Calculated properties

| Formula | Case | Theory | Remark | Result |
|---|---|---|---|---|
| pristine (100) surface of TiN | Mo(CO)6 adsorbed on a full inhibitor layer of acetic acid (bound by AcOH → C2H3O2* + ½ H2; 5.6 per nm²), in-plane cell area 1.78 nm² | r2SCAN+rVV10 | - | nearest-neighbour distance from the molecule's C to inhibitor H 2.77 Å; z(Mo, precursor) − z(top heavy atom, undisturbed layer) 2.8 Å; Q_Bader(adsorbate) -0.03 e |
| clean Pt(111) surface | tricarbonyl(trimethylenemethane)ruthenium adsorbed on a full inhibitor layer of pyridine (bound by pyridine → C5H4N* + ½ H2; 4.2 per nm²), less one molecule per cell,, in-plane cell area 1.67 nm² | r2SCAN+rVV10 | it binds more strongly between the inhibitors | nearest-neighbour distance from the molecule's C to inhibitor H 2.70 Å; z(Ru, precursor) − z(top heavy atom, undisturbed layer) 1.9 Å; Q_Bader(adsorbate) -0.03 e |